Simulation summary

Within r2SCAN, a 2D sheet of Br3 Cl3 V2 is found to have an a of 6.383 Å, a mean distance to the closest neighbouring atom of 2.437 Å, a geometric thickness (center to center of the outermost atoms) of 2.813 Å and an average distance from Cl to its 2 nearest neighbors of 2.379 Å.